DFT results

| Formula | Space group | Theory | Result |
|---|---|---|---|
| Mn2Au4Zn3 | C2/m | HISS | magnetization M 1.0 Bohr magnetons per atom |
| titanium tantalum nickel silicide (TiTaNiSi₃) | Amm2, orthorhombic | r²SCAN | density ρ 7.370 g/cc; nearest-neighbor distance averaged over all atoms 2.536 angstrom; a-axis length 3.534 angstrom; unit-cell parameter b 3.550 angstrom; unit-cell edge length c 13.35 angstrom; mean Ta-site bond distance (CN = 12) 2.821 angstrom |